Calculated properties

LaMn2GeSi in #107, ferromagnetic configuration
functional: r2SCAN meta-GGA
calculated band-gap energy: 0.0 eV

CO2 in P42/mnm, at 4 GPa
functional: HSE06+D3
calculated band-gap energy: 8.5 eV

Ga4Al2P3As3 in #6, +2.4% uniaxial strain parallel to [100]
functional: r2SCAN meta-GGA
volume: 22 Å³ per atom

TaMnGaC in #187
functional: TASK
electronic density of states near the Fermi level (within about 0.2 eV): 0.458 states/eV per atom
electron spin polarization in an energy window around EF: 6.48 %
maximum local spin moment: 2.879 Bohr magnetons

ordered Hf0.5Ti0.5Br3 in #162, +4.5% (11-20) biaxial strain
functional: rev-vdW-DF2
remark: doubtful
E(ε) − E(0): 14.45 meV/atom
direction-averaged in-plane stress σip (positive for tension): 1.715 GPa

Mg2Zn5STe6 in Cm
functional: PET-MAD-S 1.6 (machine-learned potential)
B0: 45 GPa

TiSiO4 in #65
functional: DFT-LDA
me*: 0.82 m_0

UFe2Ge2 in #139
functional: r2SCAN+SOC
remark: doubtful
net magnetization: 0.4 μ_B/atom